Simulation summary

Within revTPSS, SrCaSTe in No. 160 (uniaxially strained by +2% along [0001]) is found to have a calculated smallest direct gap of 2.268 eV.